Computed values

Formula & Space group & Method & Formation energy per atom [eV per atom] & lab value \\
\hline
Ca5MgTi6O18 & P3 & r2SCAN & -3.38 & - \\
B2O3 & R3 & r2SCAN & -2.50 & B2O3 (amorphous): formation enthalpy = -297.6 kcal/mol, or -2.581 eV/atom (298 K, glass) \\